First-principles data

When PbF2 [No. 225] is calculated with PBEsol, the polycrystalline longitudinal sound velocity is 3.710 km/s, the polycrystalline transverse sound velocity is 1.739 km/s and the θD from the mean sound velocity is 226.5 K. In the lab, it shows a longitudinal speed of sound of 3.407 km/s (fluorite, single crystal, 298 K, Hill average of single-crystal constants, resonance), a transverse speed of sound of 1.7 km/s (fluorite, 298 K, Hill average of single-crystal elastic constants, resonance) and a Debye temperature of 218 K (β). When rock-salt MgS [Fm-3m] (+1% uniaxial strain along [001]) is calculated with PBEsol, the polycrystalline longitudinal sound velocity is 7.447 km/s, the polycrystalline transverse sound velocity is 4.492 km/s and the θD from the mean sound velocity is 569.8 K. We ran PET-OMAD-S (machine-learned potential) on pyrite FeS2 [No. 205] (at 20 GPa) and found that its polycrystalline longitudinal sound velocity is 9.013 km/s, its polycrystalline transverse sound velocity is 5.248 km/s and its θD from the mean sound velocity is 770.0 K. When FeS2 (pyrite, Pa-3) at ambient pressure is measured, the longitudinal speed of sound is 7.9 km/s, the transverse speed of sound is 5.18 km/s and the Debye temperature is 645 K (calorimetric). We ran PBEsol on antiperovskite Sc3InC [No. 221] and found that its polycrystalline longitudinal sound velocity is 6.843 km/s, its polycrystalline transverse sound velocity is 4.298 km/s and its θD from the mean sound velocity is 534.7 K.